| crystal | system | functional | remark | result |
|---|---|---|---|---|
| amorphous Si3N4, surface groups: 4.3 NH2/nm² + 4.3 NH/nm² | reaction N-H* + HfCp(NMe2)3 → N-Hf(NMe2)3* + CpH (HfCp(NMe2)3 = (cyclopentadienyl)tris(dimethylamido)hafnium), 1.16 nm² cell, gas at 10 Pa | transition-state theory on rev-vdW-DF2//r2SCAN+rVV10 | this method missed its lab check on sticking probabilities; a lower, reacted state exists; crowded by its periodic images; its edge-sharing tetrahedra may be unusually reactive; one patch of a glass that a learned potential made; the slab has a lower form; with estimated vibrations | log10 of the net rate per site in s⁻¹, ignoring competing reactions (150 °C) -8.0; log10 of the net rate per site in s⁻¹, ignoring competing reactions (250 °C) -7.3; log10 of the net rate per site in s⁻¹, ignoring competing reactions (350 °C) -6.8; log10 of the net rate per site in s⁻¹, ignoring competing reactions (450 °C) -6.4 |
| a-SiO2 slab with 4.1 surface OH per nm² | bis(cyclopentadienyl)dihydridomolybdenum adsorbed on a full inhibitor layer of acetic acid (bound by AcOH + OH* → C2H3O2* + H2O; 3.4 per nm²), 1.45 nm² cell | ωB97M-V//r2SCAN+rVV10 | not checked against measurements; one patch of a glass that a learned potential made; the slab has a lower form | molecular adsorption energy (negative if bound) -0.83 eV |
| amorphous WO3 surface bearing 4.1 OH groups per square nanometer, a model of the native oxide on W metal | reaction C5H13O2Si* + H2 → C5H14O2Si + H* at a full inhibitor layer of trimethoxy(propyl)silane (bound by Si(nPr)(OMe)3 + H* → SiC5H13O2* + CH4O; 2.0 per nm²), 1.46 nm² cell | HSE06-D3(BJ)//r2SCAN+rVV10 | r2SCAN+rVV10 missed its lab check on layers' densities and losses; one patch of a glass that a learned potential made; the saddle covers only part of the step | activation barrier (from the adsorbed state) 2.44 eV; transition-state energy (relative to the separated reactants) 2.37 eV |
| a-HfO2 slab with 6.7 surface OH per nm² | reaction C6H4N3* + H2O → benzotriazole + OH* at a full inhibitor layer of benzotriazole (bound by benzotriazole + OH* → C6H4N3* + H2O; 4.2 per nm²), 1.19 nm² cell | r2SCAN+rVV10 | one patch of a glass that a learned potential made | zero-point correction to the transition-state energy (relative to the separated reactants) 0.02 eV |
| bare Cu(111) surface | reaction C4H7O2* + H2O → nPrCOOH + OH* at a full inhibitor layer of butanoic acid (bound by nPrCOOH → C4H7O2* + ½ H2; 6.1 per nm²), 1.48 nm² cell | optB88-vdW//r2SCAN+rVV10 | r2SCAN+rVV10 missed its lab check on layers' densities and losses; a higher saddle may lie on the way; a lower path may exist; includes a rearrangement of the surface | activation barrier (from the adsorbed state) 1.18 eV |
| bare Ru(0001) surface | (cyclopentadienyl)tris(dimethylamido)hafnium adsorbed on a full inhibitor layer of 1-octanethiol (bound by OctSH → C8H17S* + ½ H2; 5.7 per nm²), less one molecule per cell,, 1.57 nm² cell, gas at 10 Pa | transition-state theory on optB88-vdW//r2SCAN+rVV10 | not checked against measurements; the reference layer relaxed to a lower form; with estimated vibrations | log10 of the equilibrium fractional coverage by the intact molecule, ignoring reactions (250 °C) -8.3 |
| a-Al2O3 slab with 7.2 surface OH per nm² | reaction [C6H5FN]* + MoCl5 → Cl* + [C6H5FN]MoCl4 at a full inhibitor layer of FC6H4NH2 (bound by FC6H4NH2 + OH* → C6H5NF* + H2O; 3.6 per nm²), less one molecule per cell,, 1.11 nm² cell, gas at 10 Pa | transition-state theory on optB88-vdW//r2SCAN+rVV10 | not checked against measurements; from a constrained structure, not a true saddle; one patch of a glass that a learned potential made; the products lie above the transition state; the separated products may be too high; the slab has a lower form; with estimated vibrations | log10 of the net rate per site in s⁻¹, ignoring competing reactions (250 °C) -0.4; log10 of the net rate per site in s⁻¹, ignoring competing reactions (400 °C) -0.8; log10 of the net rate per site in s⁻¹, ignoring competing reactions (550 °C) -1.0 |
| wurtzite CoO(0001) with 5.7 bridging OH per nm² (a model of cobalt's native oxide), carrying the product of O-H* + Mo(NMe2)4 → O-Mo(NMe2)3* + HNMe2 | H2 adsorbed, 1.40 nm² cell | r2SCAN+rVV10 | the precursor's own reaction is doubtful; the reference surface relaxed to a lower form | change in the cell's dipole moment on adsorption (positive if its positive end points outward) -0.01 e Å; zero-point correction to the adsorption energy 0.07 eV; harmonic entropy of adsorption (250 °C, 1 bar) -83 J/(mol K) |
| bare W(110) | reaction Ru(EtCp)2 → C14H17Ru* + H* (by C-H scission; Ru(EtCp)2 = bis(ethylcyclopentadienyl)ruthenium) at a full inhibitor layer of aniline (bound by aniline → C6H6N* + ½ H2; 2.7 per nm²), less one molecule per cell,, 1.48 nm² cell, gas at 10 Pa | transition-state theory on rev-vdW-DF2//r2SCAN+rVV10 | not checked against measurements; a higher saddle may lie on the way; a spectator ligand has slipped on or left its metal; an unconfirmed saddle; with estimated vibrations | Arrhenius activation energy of the reaction from the adsorbed state (250 °C) 0.40 eV; log10 of the rate constant of the reaction from the adsorbed state in s⁻¹ (250 °C) 8.7; log10 of the reverse rate constant in s⁻¹ (250 °C) 5.3; log10 of the reaction probability per collision (250 °C) -1.6 |
| bare Mo(110) surface | reaction MoO2Cl2 → MoO2Cl* + Cl* at a full inhibitor layer of 1,3-diisopropylimidazol-2-ylidene (bound by IiPr → C9H15N2* + ½ H2; 2.0 per nm²), less one molecule per cell,, 1.54 nm² cell, gas at 10 Pa | transition-state theory on r2SCAN+rVV10 | not checked against measurements; an upper limit; with estimated vibrations | log10 of the net rate per site in s⁻¹, ignoring competing reactions (250 °C) 4.2; log10 of the net rate per site in s⁻¹, ignoring competing reactions (400 °C) 4.2; log10 of the net rate per site in s⁻¹, ignoring competing reactions (550 °C) 4.1 |
| AlN(0001) with 3/4 ML NH2 and 1/4 ML NH3 on the top-layer Al atoms | reaction Mo(PhEt)2 → Mo(PhEt)* + PhEt (Mo(PhEt)2 = bis(ethylbenzene)molybdenum), 1.00 nm² cell, gas at 10 Pa | transition-state theory on optB88-vdW//r2SCAN+rVV10 | r2SCAN+rVV10 missed its lab check on sticking probabilities; a higher saddle may lie on the way; a lower path may exist; a structure isn't fully relaxed; an unconfirmed saddle; from a constrained structure, not a true saddle; the polar slab has an unscreened field | log10 of the reaction probability per collision (250 °C) -12.3 |
| TiN(100) (clean surface) | reaction [C8H17O3P]H* + MoCl5 → [C8H17O3P]MoCl4* + HCl at a full inhibitor layer of octylphosphonic acid (bound by OctPO3H2 → PC8H18O3* + ½ H2; 5.0 per nm²), 1.78 nm² cell, gas at 10 Pa | transition-state theory on r2SCAN+rVV10 | not checked against measurements; a higher saddle may lie on the way; the adsorbed precursor is ionized, so this holds only at about one per cell; with estimated vibrations | log10 of the net rate per site in s⁻¹, ignoring competing reactions (250 °C) 0.7; log10 of the net rate per site in s⁻¹, ignoring competing reactions (400 °C) 0.1; log10 of the net rate per site in s⁻¹, ignoring competing reactions (550 °C) -0.3 |
| Si0.5Ge0.5(100)-(2×1), with one H on each dimer atom | reaction Ge-H* + SiCl4 → Ge-Cl* + SiHCl3, 1.22 nm² cell | r2SCAN+rVV10 | one random arrangement of the alloy | Ge-Cl distance at the transition state (a bond that the reaction forms) 2.54 Å; Si-H distance at the transition state (a bond that the reaction forms) 1.55 Å; Ge-H distance at the transition state (a bond that the reaction breaks) 2.00 Å; Si-Cl distance at the transition state (a bond that the reaction breaks) 2.22 Å; lower bound on the transition state's imaginary frequency 127 cm-1; zero-point correction to the transition-state energy (relative to the separated reactants) 0.02 eV |
| Si(100)-(2×1), with one Cl on each dimer atom | reaction Cl* + Si3H8 → SiH3* + SiH2(SiH3)Cl, 1.18 nm² cell | HSE06-D3(BJ)//r2SCAN+rVV10 | r2SCAN+rVV10 missed its lab check on barriers; a higher saddle may lie on the way; a lower path may exist; other bonds change too; the saddle covers only part of the step | activation barrier (from the adsorbed state) 1.55 eV; transition-state energy (relative to the separated reactants) 1.14 eV |
| bare Rh(111) surface | reaction Ru(tmm)(CO)3 → C7H5O3Ru* + H* (by C-H scission; Ru(tmm)(CO)3 = tricarbonyl(trimethylenemethane)ruthenium) at a full inhibitor layer of aniline (bound by aniline → C6H6N* + ½ H2; 3.0 per nm²), 0.99 nm² cell, gas at 10 Pa | transition-state theory on r2SCAN+rVV10 | not checked against measurements; assumes that the H is carried off; r2SCAN+rVV10's magnetism here may be an artefact; with estimated vibrations | log10 of the net rate per site in s⁻¹, ignoring competing reactions (150 °C) -14.5; log10 of the net rate per site in s⁻¹, ignoring competing reactions (250 °C) -12.2; log10 of the net rate per site in s⁻¹, ignoring competing reactions (350 °C) -10.6 |
| a-Ta2O5 (4.7 OH/nm²) bearing O-MoH(C5H5)2* formed by O-H* + Cp2MoH2 → O-MoH(C5H5)2* + H2 | H2 adsorbed, 1.27 nm² cell | transition-state theory on rev-vdW-DF2//r2SCAN+rVV10 | not checked against measurements; one patch of a glass that a learned potential made; the precursor's own reaction is doubtful; the slab has a lower form | log10 of the rate constant of molecular desorption in s⁻¹ (450 °C) 13.1 |
| bare Ir(111) surface | full inhibitor layer of butanethiol (bound by BuSH → C4H9S* + ½ H2), 1.59 nm² cell, 5.7 molecules per nm² | r2SCAN+rVV10 | - | mean length of the S-Ir bonds to the surface 2.39 Å; mean Bader charge of a molecule's largest adsorbed fragment -0.16 e; change in the cell's dipole moment from the uninhibited surface (positive if its positive end points outward) 2.10 e Å |
| Si(110) with one H on each top Si atom versus amorphous SiO2 with 4.1 OH per nm² | initial uptake of Ge2H6 with no inhibitor, precursor at 10 Pa | transition-state theory on rev-vdW-DF2//r2SCAN+rVV10 (no better than guessing on published processes) | this method missed its lab check on sticking probabilities; first steps on ideal surfaces, not a film's selectivity; one patch of a glass that a learned potential made; the slab has a lower form; this approach missed its lab check on selectivity; uptake on H-terminated Si(110) is rough | log10 of the uptake rate on H-terminated Si(110) over that on SiO2 (400 °C) -5.9; log10 of the uptake rate on H-terminated Si(110) over that on SiO2 (500 °C) -5.0; log10 of the uptake rate on H-terminated Si(110) over that on SiO2 (600 °C) -4.3 |
| bare Ta(110) surface | reaction Ru(tmm)(CO)3 → C7H5O3Ru* + H* (by C-H scission; Ru(tmm)(CO)3 = tricarbonyl(trimethylenemethane)ruthenium), 1.23 nm² cell, gas at 10 Pa | transition-state theory on r2SCAN+rVV10 | this method missed its lab check on sticking probabilities; the adsorbed molecule has a nearly broken bond | Arrhenius activation energy of the reaction from the adsorbed state (250 °C) 0.41 eV; log10 of the prefactor of the reaction from the adsorbed state in s⁻¹ (250 °C) 13.2; log10 of the rate constant of the reaction from the adsorbed state in s⁻¹ (250 °C) 9.3 |
| bare Pt(111) surface | reaction Hf(NMe2)4 → C8H23HfN4* + H* (by C-H scission; Hf(NMe2)4 = tetrakis(dimethylamido)hafnium) at a full inhibitor layer of butanal (bound by butanal → C4H7O* + ½ H2; 5.4 per nm²), 1.67 nm² cell | optB88-vdW//r2SCAN+rVV10 | not checked against measurements; an unconfirmed saddle; the inhibitors move aside, over an unknown barrier; the reference layer relaxed to a lower form | transition-state energy (relative to the separated reactants) 1.09 eV; activation barrier (from the adsorbed state) 1.91 eV; shift of the transition-state energy by the inhibitor (inhibited less uninhibited surface, each at its best site) 4.01 eV |
| amorphous MoO3 with an OH density of 4.1 nm⁻², as a model of native Mo oxide | reaction [C4H9S]* + Ru(tmm)(CO)3 → [C4H9S]Ru(tmm)(CO)2* + CO (Ru(tmm)(CO)3 = tricarbonyl(trimethylenemethane)ruthenium) at a full inhibitor layer of butanethiol (bound by BuSH + OH* → C4H9S* + H2O; 4.1 per nm²), 1.46 nm² cell | optB88-vdW//r2SCAN+rVV10 | not checked against measurements; from a constrained structure, not a true saddle; one patch of a glass that a learned potential made | transition-state energy (relative to the separated reactants) 1.35 eV; activation barrier (from the adsorbed state) 2.33 eV |
| TiC(100) (clean surface) | reaction Hf(NEtMe)4 → C12H31HfN4* + H* (by C-H scission; Hf(NEtMe)4 = tetrakis(ethylmethylamido)hafnium), 1.21 nm² cell | rev-vdW-DF2//r2SCAN+rVV10 | not checked against measurements | reaction energy (from the separated reactants to the adsorbed products) -1.76 eV |
| amorphous RuO2 film on Ru(0001) bearing 3.8 OH/nm² (model of the native oxide on Ru) | MoCl5 adsorbed on a full inhibitor layer of acetylacetone (enol) (bound by Hacac + OH* → C5H7O2* + H2O; 2.5 per nm²), 1.57 nm² cell | r2SCAN+rVV10 | one patch of a glass that a learned potential made | shortest distance from the molecule's Cl to the surface's H 2.01 Å; shortest distance from the molecule's Mo to the surface's O 1.77 Å; height of the precursor's Mo above the undisturbed layer's top heavy atom -2.1 Å; net Bader charge of the adsorbed molecule -0.24 e |
| bare C54-TiSi2(001) | reaction Ru(PhEt)(Et-chd) → Ru(PhEt)* + Et-chd* (with further changes of bonds; Ru(PhEt)(Et-chd) = (1-ethyl-1,4-cyclohexadiene)(ethylbenzene)ruthenium), 1.57 nm² cell, gas at 10 Pa | transition-state theory on optB88-vdW//r2SCAN+rVV10 | r2SCAN+rVV10 missed its lab check on sticking probabilities; a higher saddle may lie on the way; crowded by its periodic images; other bonds change too; the adsorbed molecule has a nearly broken bond; the saddle may be that of another motion; the slab has a lower form | log10 of the rate constant of the reaction from the adsorbed state in s⁻¹ (250 °C) 6.4 |